compound & method & γ$_{int}$ [J/m^2] \\
\hline
ZnSe(001) contacted by TaNi$_{3}$ & DFT (r2SCAN) & 1.34 \\
6H-SiC(000$\bar{1}$) contacted by Ni$_{3}$Ge & DFT (r2SCAN) & 1.11 \\
diamond(110) contacted by Zr$_{2}$Si & DFT (r2SCAN) & 3.40 \\
diamond(110) contacted by Ti & DFT (r2SCAN) & 1.96 \\
ZnSe(001) contacted by CaSi & DFT (r2SCAN) & -1.37 \\
ZrBi on ZnO(0001) & DFT (r2SCAN) & -2.69 \\
In$_{2}$AsP(110) contacted by Tl & DFT (r2SCAN) & 0.50 \\
InGaP$_{2}$(001) contacted by NiSi$_{2}$ & DFT (r2SCAN) & 0.26 \\